Relaxed structures from a DFT study of the reaction Al(CH3)3* → Al(CH3)2* + CH3* on Mo(321) precovered with 3.6 N(CH3)2 per nm²

They can include metastable forms and reference structures, such as a clean host or a free molecule. Learned potentials proposed many of the starting structures, and made any amorphous part.

A slab (C8H24Mo66N4), relaxed in rev-vdW-DF2 with the first 30 atoms held:
102
Lattice="9.9571 0 0 -1.9914 11.1768 0 0 0 25" pbc="T T F"
Mo 0 0 6
Mo 7.966 1.863 6
Mo 5.974 3.726 6
Mo 3.983 5.588 6
Mo 1.991 7.451 6
Mo 0 9.314 6
Mo 2.987 0.532 6.841
Mo 0.996 2.395 6.841
Mo 8.961 4.258 6.841
Mo 6.97 6.121 6.841
Mo 4.978 7.983 6.841
Mo 2.987 9.846 6.841
Mo 5.974 1.065 7.683
Mo 3.983 2.927 7.683
Mo 1.991 4.79 7.683
Mo 0 6.653 7.683
Mo 7.966 8.516 7.683
Mo 5.974 10.379 7.683
Mo 8.961 1.597 8.525
Mo 6.97 3.46 8.525
Mo 4.978 5.322 8.525
Mo 2.987 7.185 8.525
Mo 0.996 9.048 8.525
Mo -0.996 10.911 8.525
Mo 3.983 0.266 9.366
Mo 1.991 2.129 9.366
Mo 0 3.992 9.366
Mo 7.966 5.854 9.366
Mo 5.974 7.717 9.366
Mo 3.983 9.58 9.366
Mo 6.988 0.806 10.209
Mo 5.002 2.682 10.209
Mo 3.017 4.527 10.222
Mo 1.014 6.382 10.222
Mo -0.985 8.248 10.227
Mo 6.982 10.115 10.226
Mo 2.021 8.753 11.05
Mo 0.031 1.288 11.052
Mo 8.008 3.171 11.069
Mo 6.024 5.045 11.083
Mo 4.028 6.905 11.06
Mo 0.015 10.623 11.069
Mo 4.981 0.018 11.82
Mo 3.01 1.871 11.899
Mo 1.029 3.685 11.887
Mo -0.974 5.6 11.91
Mo 6.972 7.484 11.907
Mo 4.973 9.337 11.865
Mo 7.968 0.462 12.78
Mo 5.999 2.367 12.756
Mo 4.002 4.255 12.787
Mo 2.026 6.074 12.763
Mo -0.022 7.951 12.796
Mo 7.952 9.793 12.816
Mo 8.936 2.955 13.429
Mo 2.982 8.555 13.42
Mo 0.987 10.398 13.423
Mo 6.978 4.876 13.49
Mo 5.012 6.742 13.479
Mo 1.006 1.042 13.573
Mo 4.032 1.572 14.183
Mo 1.88 3.413 14.299
Mo 0.044 5.244 14.266
Mo 3.951 10.92 14.261
Mo 8.015 7.156 14.474
Mo 5.902 9.01 14.456
N 1.257 1.798 15.672
H 9.202 2.482 15.905
H 0.778 7.891 15.93
H -1.341 9.854 15.862
N -0.577 6.258 16.012
H 3.267 8.224 16.01
N 4.541 9.925 16.031
H 3.182 0.874 16.066
N 7.164 8.325 16.061
H 7.596 0.528 16.48
C 0.057 2.017 16.493
C 2.25 1.214 16.582
C 0.489 7.08 16.614
C 8.014 9.372 16.648
H 8.054 4.72 16.652
C 3.526 9.073 16.67
H 1.387 6.462 16.82
H 5.817 6.833 16.75
H 9.646 1.057 16.895
H 2.604 9.646 16.888
C 8.889 5.324 17.037
C 4.931 10.988 16.972
H 1.867 0.292 17.064
C 6.471 7.623 17.149
H 7.403 10.14 17.15
H 6.032 0.362 17.336
H 2.536 1.926 17.38
H 0.275 2.678 17.355
H -0.254 4.647 17.355
H -1.27 8.941 17.41
H 0.156 7.511 17.578
H 3.89 8.648 17.625
H 5.863 8.328 17.739
H 7.197 7.168 17.842
H 8.556 5.862 17.943
H 5.444 10.575 17.863
